Calculated properties

Formula; Space group; Case; Method; Remark; Result; lab value
In₃AlAs₂Sb₂; P1, triclinic; -; HSE06 hybrid DFT; -; "calculated widest gap near the Fermi level 0.524 eV; calculated gap between filled and empty levels 0.524 eV"; -
Mn2Fe3Ge3; R-3m; -; PBEsol+DMFT; -; "largest lasting moment of a d shell in the paramagnet 2.748 μB; largest instantaneous moment of a d shell 3.070 μB"; -
monoclinic ZnWO₄; -; substitutional rhenium impurity at the zinc site, sublattice concentration 1/4; HSE06 hybrid DFT; -; "calculated widest gap near the Fermi level 2.010 eV; calculated gap between filled and empty levels 0.467 eV; net spin moment of the cell 1 μB; largest spin moment on one atom 1.770 μB"; -
beta-Cr2N; P-31m; B substituting for N (site 1 of 2), 16.7% B; PBEsol+DMFT; -; "largest lasting moment of a d shell in the paramagnet 0.472 μB; largest instantaneous moment of a d shell 2.054 μB"; -
MgLa₅Sc₂; I4mm, tetragonal; -; DFT-LDA; -; density of states within about 0.4 eV of the Fermi level 1.339 states/eV per atom; -
Ba2Ga7Sn; P-4m2; -; DFT (PBEsol); doubtful; density of states within about 0.4 eV of the Fermi level 0.308 states/eV per atom; -
Cd₃HgS₂Te₂; P3m1, trigonal; (112̄0) slab, 10.9-Å-thick slab; HSE06 hybrid DFT; -; calculated band gap 1.74 eV; -
SnSiS₃; R3c, rhombohedral; -; HSE06 hybrid DFT; -; calculated band gap 1.46 eV; -
RuO2; P42/mnm; (110) surface, 15.8 Å film; HSE06 hybrid DFT; -; work function 5.89 eV; RuO2 (tetragonal, P42/mnm): work function = 5.2 eV
CaPtH₄; Immm, orthorhombic; (100) slab, 9.6-Å-thick slab; r2SCAN meta-GGA; -; electron affinity 3.48 eV; -
W2TiSiC4; P3m1; (11-20) surface, 6.4 Å film; PET-MAD-S 1.6 (machine-learned potential); doubtful: the cells may differ in a second way, such as a distortion that only some of them made, so their differences needn't come from the stated change; surface energy 1.72 J/m²; -
Pd₅HgAs; P4/mmm, tetragonal; substitutional copper impurity at the palladium site (12-fold site), sublattice concentration 1/20; r²SCAN+rVV10; -; density of states within about 0.4 eV of the Fermi level 0.335 states/eV per atom; -